{"formula": "amorphous oxide of Ga and Zn in the atomic ratio 5:1", "case": "Ga atom (bonded to 5 O; to 4 O without the defect; 2.43 Å from the defect) at interstitial H (charge -1; as a hydroxyl; nearest metals Ga at 2.4 Å, Ga at 2.5 Å, Ga at 2.9 Å, Ga at 3.0 Å and Ga at 3.2 Å)", "xc": "LAK on r2SCAN geometries", "remark": "such values missed their lab check; a learned potential made the glass; metals trap two of the electrons; includes a lasting rearrangement of the glass", "quadrupole coupling C_Q of ⁷¹Ga [MHz]": -10.7}